Computed values

Q: What does r²SCAN with the coupling to phonons give for Nb3As2Te2 (R3m, no. 160)?
A: The Sommerfeld coefficient γ in r2SCAN is 16.90 mJ/(mol K²).